DFT results

| formula | symmetry | system | functional | remark | stored defect energy after relaxation [eV] |
|---|---|---|---|---|---|
| Si3N4 | - | recoiling N atom, β-Si3N4 structure, off the threefold axes, bonded to 3 Si, 182-atom cell at 0 K, kicked about 3° off the line of one of its bonds, towards that neighbour, 3° from pointing at a bonded neighbour, 90° from the c axis, on a line that passes 0.1 Å from the Si atom 1.7 Å ahead, one trajectory after a recoil of 46.9 eV | RPBE on r2SCAN geometries | not checked against measurements | 9.46 |
| silica (SiO2) | - | O PKA, α-quartz structure, bonded to 2 Si, 180-atom cell at 0 K, kicked about 3° off the line of one of its bonds, away from that neighbour, 43° from pointing at a bonded neighbour, 109° from the c axis, on a line that passes 1.1 Å from the Si atom 1.2 Å ahead, one trajectory after a recoil of 18.8 eV | HSE06 on r2SCAN geometries | not checked against measurements | 8.75 |
| magnesium oxide (MgO) | #225 | Mg PKA, bonded to 6 O, 184-atom cell at 0 K, kicked along [-1 -0.15 0.14], 12° from pointing at a bonded neighbour, on a line that passes 0.4 Å from the O atom 2.0 Å ahead, one trajectory after a recoil of 81 eV | r²SCAN | not checked against measurements | 9.40 |
| Al2O3 | - | recoiling Al atom, corundum structure, bonded to 6 O, 190-atom cell at 0 K, kicked about 3° off [0001], 46° from pointing at a bonded neighbour, on a line that passes 0.1 Å from the Al atom 2.6 Å ahead, one trajectory after a recoil of 27.1 eV | HSE06 on r2SCAN geometries | not checked against measurements | 2.22 |